HF-modified (5.5 nm⁻²) reconstructed a-SiO2 surface with free OH, recoil ejection of OSiF2(OH) from the surface, OSiF2(OH) launched as a whole with 14.4 eV along the outward normal, its O having 1 bond to surface Si and lying 2.54 Å below the outermost atom, 1.45 nm² surface cell, T = 0 K, single trajectory by r2SCAN molecular dynamics (remark: a learned potential made the glass) → normal component of the OSiF2(OH) kinetic energy after 134.36 fs 1.24 eV, normal component of the OSiF2(OH) kinetic energy after 166.43 fs 1.07 eV, normal component of the OSiF2(OH) kinetic energy after 203.07 fs 0.97 eV